Computed values

[DFT-r2SCAN] low-density non-crystalline InGaZnO₄ (mass density 4.75 g/cm³), Zn atom (bonded to 3 O and 1 H; to 4 O without the defect; 1.87 Å from the defect) at an O vacancy holding two H (charge 0; as two H on metals; the missing O was bonded to 1 In and 3 Zn; nearest metals Zn at 1.8 Å, In at 1.9 Å, Zn at 2.0 Å, Zn at 3.2 Å and Zn at 3.2 Å) (remark: such values missed their lab check; a learned potential made the glass; includes a lasting rearrangement of the glass): ⁶⁷Zn C_Q = -33.9 MHz, electric field gradient asymmetry parameter = 0.62
[LAK on r2SCAN geometries] a-GaZnO (Ga:Zn = 1:1), Zn atom (bonded to 4 O; 3.58 Å from the defect) at an O vacancy holding two H (charge 0; as two H on metals; the missing O was bonded to 2 Ga and 1 Zn; nearest metals Ga at 1.7 Å, Ga at 2.9 Å, Ga at 3.1 Å, Zn at 3.6 Å and Ga at 3.7 Å) (remark: such values missed their lab check; a learned potential made the glass; includes a lasting rearrangement of the glass): ⁶⁷Zn C_Q = 11.2 MHz
[DFT-r2SCAN] a-InZnO (In:Zn = 1:2), Zn atom (bonded to 4 O; 3.81 Å from the defect) at an O vacancy (charge +2; the missing O was bonded to 2 In and 2 Zn; nearest metals Zn at 2.3 Å, Zn at 2.3 Å, In at 2.7 Å, In at 3.0 Å and Zn at 3.0 Å) (remark: such values missed their lab check; a learned potential made the glass): ⁶⁷Zn C_Q = 20.8 MHz, electric field gradient asymmetry parameter = 0.55
[HSE06 on r2SCAN geometries] amorphous In-Ga-Zn oxide (In:Ga:Zn = 2:1:3), Zn atom (bonded to 4 O; 3.98 Å from the defect) at an O vacancy holding one H (charge +1; as H on metal; the missing O was bonded to 2 In and 2 Zn; nearest metals Zn at 1.8 Å, In at 2.0 Å, In at 2.5 Å, Zn at 2.7 Å and In at 3.5 Å) (remark: such values missed their lab check; a learned potential made the glass): ⁶⁷Zn C_Q = 26.2 MHz
[HSE06 on r2SCAN geometries] a-GaZnO (Ga:Zn = 1:2), Zn atom (bonded to 4 O; to 5 O without the defect; 2.28 Å from the defect) at an O vacancy (charge +2; the missing O was bonded to 1 Ga and 3 Zn; nearest metals Zn at 2.1 Å, Zn at 2.3 Å, Zn at 2.5 Å, Ga at 3.1 Å and Zn at 3.3 Å) (remark: such values missed their lab check; a learned potential made the glass; includes a lasting rearrangement of the glass): ⁶⁷Zn C_Q = 18.4 MHz
[DFT-r2SCAN] a-GaZnO (Ga:Zn = 2:1), Zn atom (bonded to 4 O; 3.91 Å from the defect) at interstitial H (charge +1; as a hydroxyl; nearest metals Zn at 2.4 Å, Ga at 2.4 Å, Ga at 2.6 Å, Zn at 2.6 Å and Ga at 2.8 Å) (remark: such values missed their lab check; a learned potential made the glass; includes a lasting rearrangement of the glass): ⁶⁷Zn C_Q = 24.9 MHz, electric field gradient asymmetry parameter = 0.71
[r2SCAN with semicore states] a-GaZnO (Ga:Zn = 5:1), Zn atom (bonded to 4 O at 1.93 to 2.07 Å), defect-free, quenched sample 4 (remark: such values missed their lab check; a learned potential made the glass): ⁶⁷Zn C_Q = 21.2 MHz
[DFT-r2SCAN] a-GaZnO (Ga:Zn = 1:5), Zn atom (bonded to 4 O; 2.76 Å from the defect) at an O vacancy holding one H (charge -1; as H on metal; the missing O was bonded to 1 Ga and 3 Zn; nearest metals Ga at 1.7 Å, Zn at 1.8 Å, Zn at 2.3 Å, Zn at 2.6 Å and Zn at 3.1 Å) (remark: such values missed their lab check; a learned potential made the glass; it may ionize in a larger cell; metals trap two of the electrons, and in HSE06 such forms are almost never as stable as charge +1): ⁶⁷Zn C_Q = 16.7 MHz, electric field gradient asymmetry parameter = 0.44
[DFT-r2SCAN] a-InZnO (In:Zn = 2:1), Zn atom (bonded to 4 O; to 5 O without the defect; 3.89 Å from the defect) at interstitial H (charge +1; as a hydroxyl; nearest metals In at 2.6 Å, In at 2.7 Å, In at 2.8 Å, In at 2.9 Å and In at 3.0 Å) (remark: such values missed their lab check; a learned potential made the glass): ⁶⁷Zn C_Q = -20.2 MHz, electric field gradient asymmetry parameter = 0.12
[HSE06 on r2SCAN geometries] a-In–Ga–Zn–O with cation ratio In:Ga:Zn = 1:1:4, Zn atom (bonded to 4 O; 3.38 Å from the defect) at an O vacancy holding one H (charge -1; as H on metal; the missing O was bonded to 1 Ga and 2 Zn; nearest metals Zn at 1.4 Å, Ga at 1.8 Å, Zn at 2.0 Å, Zn at 3.4 Å and In at 3.6 Å) (remark: such values missed their lab check; a learned potential made the glass; it may ionize in a larger cell; metals trap two of the electrons, and in HSE06 such forms are almost never as stable as charge +1; the sign means little, as η is near 1): ⁶⁷Zn C_Q = -15.0 MHz
[HSE06 on r2SCAN geometries] amorphous In-Zn oxide (In:Zn = 1:3), Zn atom (bonded to 4 O; 2.53 Å from the defect) at an O vacancy with one H 3.4 Å away (charge -1; as H on metal; the missing O was bonded to 4 Zn; the metals nearest to the vacant site are In at 1.8 Å, Zn at 1.9 Å, Zn at 1.9 Å, Zn at 2.7 Å and Zn at 3.1 Å) (remark: such values missed their lab check; a learned potential made the glass; it may ionize in a larger cell; metals trap two of the electrons, and in HSE06 such forms are almost never as stable as charge +1): ⁶⁷Zn C_Q = 33.6 MHz
[r2SCAN with semicore states] amorphous In-Zn oxide (In:Zn = 1:5), Zn atom (bonded to 4 O at 1.96 to 2.16 Å), defect-free, quenched sample 6 (remark: such values missed their lab check; a learned potential made the glass): ⁶⁷Zn C_Q = -25.1 MHz
[LAK on r2SCAN geometries] a-In–Ga–Zn–O with cation ratio In:Ga:Zn = 1:2:1, Zn atom (bonded to 3 O at 1.84 to 1.96 Å), defect-free, quenched sample 8 (remark: such values missed their lab check; a learned potential made the glass): ⁶⁷Zn C_Q = 54.7 MHz
[DFT-r2SCAN] a-In–Ga–Zn–O with cation ratio In:Ga:Zn = 1:3:6, Zn atom (neighbours O at 1.89, 2.04 and 2.06 Å; H at 1.66 Å; nearest metal Zn at 2.68 Å; 1.66 Å from the defect) at an O vacancy holding one H (charge +1; as H on metal; the missing O was bonded to 4 Zn; nearest metals Zn at 2.0 Å, Zn at 2.0 Å, Zn at 2.9 Å, Zn at 2.9 Å and Zn at 3.3 Å) (remark: such values missed their lab check; a learned potential made the glass; the sign means little, as η is near 1): ⁶⁷Zn C_Q = 17.6 MHz, electric field gradient asymmetry parameter = 0.97
[LAK on r2SCAN geometries] amorphous In-Ga-Zn oxide (In:Ga:Zn = 3:1:2), Zn atom (bonded to 4 O; 3.33 Å from the defect) at an O vacancy holding one H (charge -1; as H on metal; the missing O was bonded to 3 In and 1 Ga; nearest metals In at 2.0 Å, Ga at 2.1 Å, In at 2.2 Å, In at 2.2 Å and Zn at 3.3 Å) (remark: such values missed their lab check; a learned potential made the glass; it may ionize in a larger cell; metals trap two of the electrons, and in HSE06 such forms are almost never as stable as charge +1): ⁶⁷Zn C_Q = 15.6 MHz
[HSE06 on r2SCAN geometries] a-In–Ga–Zn–O with cation ratio In:Ga:Zn = 3:2:1, Zn atom (bonded to 4 O; 2.59 Å from the defect) at interstitial H (charge -1; as a hydroxyl; nearest metals Ga at 2.3 Å, Zn at 2.6 Å, In at 2.7 Å, Ga at 2.7 Å and Ga at 3.0 Å) (remark: such values missed their lab check; a learned potential made the glass; it may ionize in a larger cell; metals trap two of the electrons, and in HSE06 such forms are almost never as stable as charge +1): ⁶⁷Zn C_Q = 26.6 MHz